Simulation summary

## chalcopyrite copper gallium diselenide
an optimally tuned hybrid with spin-orbit coupling results
calculated E_g: 1.44 eV
measured: band gap = 1.68 eV (chalcopyrite)

## Ag1 Ga1 Se3 Zn1 (Cm)
HSE06 with spin-orbit coupling results
calculated E_g: 1.14 eV

## orthorhombic GeS (Pnma)
DD-r²SCANH with spin-orbit coupling results
calculated E_g: 1.76 eV
measured: band gap = 1.6 eV

## Cu16 Gd15 Lu1 O48 (R3)
hybrid DFT (HSE06) results
calculated E_g: 1.96 eV

## TiZn8Ge3Si4P16 (I-4)
r²SCANh results
calculated E_g: 1.73 eV

## Au8 Br7 Cs8 Cu1 I16 (P1)
hybrid DFT (HSE06) results
calculated E_g: 0.56 eV

## Ba1 F5 In1 (P21/c)
hybrid DFT (HSE06) results
calculated E_g: 7.23 eV

## Fe64 Ni1 Si63 (Pm-3m)
DFT (r2SCAN) results
calculated E_g: 0.00 eV

## Ag1 Cd1 In1 S3 (P21)
DFT (r2SCAN) results
calculated E_g: 1.09 eV

## Ba2 Fe1 O6 U1 (I4/mmm)
r²SCAN+U results
calculated E_g: 0.49 eV

## defect spinel Zn2Ti3O8
DD-r²SCANH with spin-orbit coupling results
calculated E_g: 5.04 eV

## NaYTe2 (R-3m)
evGW0 results
calculated E_g: 2.60 eV

## wurtz-stannite copper zinc silicon sulfide
hybrid DFT (HSE06) results
calculated E_g: 2.64 eV
measured: band gap = 3.04 eV (orthorhombic, wurtzite-derived)

## Cs2 Se4 Si1 (C2/m)
r²SCAN+rVV10 results
calculated E_g: 2.24 eV

## YGa28Al3O48 (P1)
r²SCANh results
calculated E_g: 4.18 eV

## chalcopyrite BeSiAs2 (I-42d)
HSEsol results
calculated E_g: 1.55 eV

## Ba24 Mn1 Mo7 O48 (P1)
hybrid DFT (HSE06) results
calculated E_g: 1.50 eV

## InTaO3 (C2/m)
an optimally tuned hybrid with spin-orbit coupling results
calculated E_g: 3.07 eV

## lanthanum cobaltite (Pnma)
hybrid DFT (HSE06) results
calculated E_g: 2.66 eV
measured: LaCoO3 (R-3c): band gap = 0.3 eV

## CaWO4 (I41/a)
hybrid DFT (HSE06) results
calculated E_g: 5.83 eV

## Ag1 Cs1 Te2 (C2/m)
DFT (r2SCAN) results
calculated E_g: 0.47 eV

## half-Heusler ScPtSb (F-43m)
r²SCANh results
calculated E_g: 1.12 eV

## As1 B1 O3 Sr3 (P63/mmc)
evGW0 results
calculated E_g: 3.59 eV

## Be8 Mg7 Os1 P32 Si16 (P1)
r²SCANh results
calculated E_g: 0.73 eV

## Cd2 Hg1 Mg1 Se4 (I-42m)
DD-r²SCANH with spin-orbit coupling results
calculated E_g: 1.84 eV

## Al1 Ca2 Cr1 O5 (Ima2)
hybrid DFT (HSE06) results
calculated E_g: 4.01 eV

## Cd1 P2 Sr2 (Cmc21)
an optimally tuned hybrid with spin-orbit coupling results
calculated E_g: 1.77 eV

## lithium scandate (I41/amd)
hybrid DFT (HSE06) results
calculated E_g: 5.75 eV

## zinc oxysulfate (C2/c)
hybrid DFT (HSE06) results
calculated E_g: 5.74 eV

## Hg1 In1 P1 Se1 (Pmn21)
hybrid DFT (HSE06) results
calculated E_g: 0.66 eV

## Ba1 Nd2 Ni1 O5 (Immm)
hybrid DFT (HSE06) results
remark: 4f levels left out
calculated E_g: 3.48 eV

## O1 Zn2 Zr4 (C2/m)
DFT (r2SCAN) results
calculated E_g: 0.00 eV